Calculated properties

Within r2SCAN+rVV10, Cs2Li2ThTe4 (C2/m) is found to have a rms displacement at 298 K (Th, a) of 0.099 Å, a rms displacement at 298 K (Th, b) of 0.093 Å, a rms displacement at 298 K (Th, c) of 0.111 Å, a rms displacement at 298 K (Te, a) of 0.119 Å, a rms displacement at 298 K (Te, b) of 0.116 Å and a rms displacement at 298 K (Te, c) of 0.126 Å. Within DFT (r2SCAN), monoclinic Li2ZrO3 is found to have a strongest infrared line of 265 cm-1, a strongest infrared line's intensity of 871 km/mol, a total infrared intensity of 5772 km/mol and a highest polar longitudinal frequency of 809 cm-1. Within DFT (r2SCAN), Nd2Cu2O5 (Pbam) is found to have a mean phonon frequency (Nd) of 130 cm-1, a mean phonon frequency (Cu) of 230 cm-1 and a mean phonon frequency (O) of 377 cm-1. Within HSE06 + SOC, holes in GaAlO3 (Pna21) (remark: The holes are so heavy that they may hop rather than move in bands, which the calculation assumes) is found to have a highest power factor over relaxation time (300 K) of 11 ×10¹⁰ W/(m K² s), a highest power factor over relaxation time (600 K) of 11 ×10¹⁰ W/(m K² s) and a highest power factor over relaxation time (900 K) of 11 ×10¹⁰ W/(m K² s). Within r2SCAN+rVV10 and r2SCAN, ordered Hg0.4Cd0.4Zn0.2Te (I-4m2) (remark: signs depend on the cell's orientation) is found to have a piezoelectric stress coefficient (e15) of -0.07 C/m² and a piezoelectric stress coefficient (e31) of -0.07 C/m². Within DFT (r2SCAN), chalcopyrite BeSiN2 (I-42d) (at 600 K) is found to have a lattice thermal conductivity of 69 W/(m K), an isotopically pure lattice thermal conductivity of 70 W/(m K), a lattice thermal conductivity in 100 nm grains of 43 W/(m K), a lattice thermal diffusivity of 17 mm²/s, an isochoric heat capacity of 4.07 MJ/(m³ K) and a heat capacity weighted anharmonic linewidth percent of frequency of 0.46. Hole carriers in ordered AlSb0.75As0.25 (P-43m) was studied in r2SCAN + SOC (remark: The undoped crystal's own electrons and holes change the coefficient by 10 μV/K or more up to 10¹⁸ per cm³ at 900 K, and the second set's often at heavier doping and lower temperature too. Those values hang on the gap, and on giving electrons and holes the same relaxation time. r2SCAN usually makes a gap too narrow. HSE06 gives these bands a gap of 1.23 eV), where its Seebeck coefficient at 900 K (doping 1e+18 per cm³) equals 599 μV/K, its Seebeck coefficient at 900 K (doping 1e+19 per cm³) equals 417 μV/K, its Seebeck coefficient at 900 K (doping 1e+20 per cm³) equals 231 μV/K and its Seebeck coefficient at 900 K (doping 1e+21 per cm³) equals 99 μV/K. Within DFT (r2SCAN), TiNiSi-type MnCoSi is found to have a rms displacement at 298 K (Mn, a) of 0.072 Å, a rms displacement at 298 K (Mn, b) of 0.073 Å, a rms displacement at 298 K (Mn, c) of 0.072 Å, a rms displacement at 298 K (Co, a) of 0.066 Å, a rms displacement at 298 K (Co, b) of 0.060 Å and a rms displacement at 298 K (Co, c) of 0.060 Å.